First-principles data

tetragonal Rb3AuI2 (space group I4/mmm, No. 139) / r²SCAN / minimum optical phonon frequency ω_min at the Γ point (imaginary modes negative) 19.64 cm⁻¹
orthorhombic WAu3 (space group Pmmm, No. 47) / PET-OMAD-S (machine-learned potential) / minimum optical phonon frequency ω_min at the Γ point (imaginary modes negative) 58.80 cm⁻¹
monoclinic Zr3Au6Fe2Co (space group C2/m, No. 12) / PET-OMat-S (machine-learned potential) / minimum optical phonon frequency ω_min at the Γ point (imaginary modes negative) 34.62 cm⁻¹
monoclinic In4As3P (space group Cm, No. 8) / GFN1-xTB (tight binding) / minimum optical phonon frequency ω_min at the Γ point (imaginary modes negative) 16.32 cm⁻¹
cubic titanium trialuminide (TiAl3) (space group Pm-3m, No. 221), constrained to the TiRu3 lattice / PET-OMat-S (machine-learned potential) / minimum optical phonon frequency ω_min at the Γ point (imaginary modes negative) 293.1 cm⁻¹
infinite-layer LaNiO2 / HSE (remark: doubtful) / minimum optical phonon frequency ω_min at the Γ point (imaginary modes negative) -146.4 cm⁻¹
rhombohedral B5P3Sb2 (space group R3m, No. 160), (0001) in-plane biaxial strain of +2% / r²SCAN / minimum optical phonon frequency ω_min at the Γ point (imaginary modes negative) 83.93 cm⁻¹
tetragonal LiFe2SiP (space group I4mm, No. 107) / GGA-PBEsol / minimum optical phonon frequency ω_min at the Γ point (imaginary modes negative) 221.7 cm⁻¹
rhombohedral MoCu4 (space group R-3m, No. 166) / GGA-PBEsol / minimum optical phonon frequency ω_min at the Γ point (imaginary modes negative) 70.65 cm⁻¹
triclinic AgSnF6 (space group P-1, No. 2) / GGA-PBEsol / minimum optical phonon frequency ω_min at the Γ point (imaginary modes negative) 67.47 cm⁻¹
cubic CaRuPdIn (space group F-43m, No. 216) / PET-OMat-S (machine-learned potential) / minimum optical phonon frequency ω_min at the Γ point (imaginary modes negative) 111.3 cm⁻¹
tetragonal MnBeZn2O4 (space group I-42m, No. 121) / HSE / minimum optical phonon frequency ω_min at the Γ point (imaginary modes negative) 155.7 cm⁻¹